1. BiTeCl [Pnma]: r²SCAN electronic dielectric constant 9.80
2. double perovskite Cs2NaInF6: r²SCAN electronic dielectric constant 2.27, frequency of the lowest-lying optic mode at the zone centre 76 cm-1, highest zone-centre vibrational frequency including the LO shift 479 cm-1
3. NaSiBO4 [R3c]: r²SCAN electronic dielectric constant 2.16
4. wurtzite LiF [P63mc]: r²SCAN electronic dielectric constant 1.83, frequency of the lowest-lying optic mode at the zone centre 152 cm-1, highest zone-centre vibrational frequency including the LO shift 691 cm-1; vs experiment: LiF (Fm-3m): electronic permittivity = 1.936 (at 589 nm, at sodium D line, not extrapolated to infinite wavelength)
5. RbNaSc2O4 [P2/m]: r²SCAN electronic dielectric constant 3.66
6. TlAlO2 [R32]: r²SCAN electronic dielectric constant 4.91, frequency of the lowest-lying optic mode at the zone centre 65 cm-1, highest zone-centre vibrational frequency including the LO shift 911 cm-1
7. PbI2 [Pnma]: r²SCAN electronic dielectric constant 6.85; vs experiment: PbI2 (P-3m1): electronic permittivity = 6.1 (in the basal plane, infrared reflectivity)
8. DySc(BO3)2 [C2]: r²SCAN electronic dielectric constant 3.37, frequency of the lowest-lying optic mode at the zone centre 31 cm-1, highest zone-centre vibrational frequency including the LO shift 1426 cm-1
9. Ba2Sc2O5 [Pbam]: r²SCAN electronic dielectric constant 4.10, frequency of the lowest-lying optic mode at the zone centre 72 cm-1, highest zone-centre vibrational frequency including the LO shift 731 cm-1
10. Ba2CaCl6 [P-62m]: r²SCAN electronic dielectric constant 3.18, frequency of the lowest-lying optic mode at the zone centre 65 cm-1, highest zone-centre vibrational frequency including the LO shift 242 cm-1, mean polar phonon frequency 109 cm-1
11. Sn2SiS4 [P21]: r²SCAN electronic dielectric constant 7.48
12. ThTi2O6 [C2/m]: r²SCAN electronic dielectric constant 5.06